formula; symmetry; case; method; remark; result
Ta3Nb3As3Sb2P; C2; at 4 GPa; PET-MAD-S 1.6 (machine-learned potential); without LO-TO splitting; top zone-centre optical mode 357 1/cm
PtAl3; No. 164; -; SG4; -; "near-Fermi-level density of states (DOS, window half-width ≈ 0.2 eV) 0.354 states/eV per atom; avg. Fermi velocity vF 7.152 10⁵ m/s; isotropically averaged Drude plasma energy 6.878 eV; Drude ħω_p (ab-plane component) 7.050 eV; direction-averaged ρλ 9.762 10⁻¹⁶ Ω m²; in-plane ρ0 × λ (⊥ c) 9.771 10⁻¹⁶ Ω m²"